In diffusion along the Σ3 (111)[1-10] symmetric tilt grain boundary in fcc Cu was studied in DFT (r2SCAN) (remark: this method missed its lab check), where its activation energy including any defect formation (along [1-10]) equals 1.67 eV, its activation energy including any defect formation (along [11-2]) equals 1.67 eV, its activation energy in the easiest direction minus the bulk's equals -0.03 eV and its activation energy in the easiest direction minus the bulk's, plus the segregation energy equals -0.02 eV.
InAlP2 (P-4m2) doped with carbon to 6.8×10²⁰ cm⁻³ (6.25% of the aluminum sites) (ordered alloy, periodic array of neutral dopants, at the undoped r2SCAN lattice, site symmetry m, no spin-orbit coupling) was studied in TASK on r²SCAN geometries (remark: not checked against measurements; another form is close in energy, and other methods may prefer it), where its calculated mean energy of the lowest minority-spin impurity band in the gap (above the valence band edge) equals 1.57 eV, its calculated bottom of the lowest minority-spin impurity band in the gap (above the valence band edge) equals 1.46 eV, its calculated top of the lowest minority-spin impurity band in the gap (above the valence band edge) equals 1.64 eV, its filling of the lowest minority-spin impurity band in the gap equals 0.0 %, its share on C of the lowest minority-spin impurity band in the gap equals 35 % and its share on C's neighbors of the lowest minority-spin impurity band in the gap equals 20 %.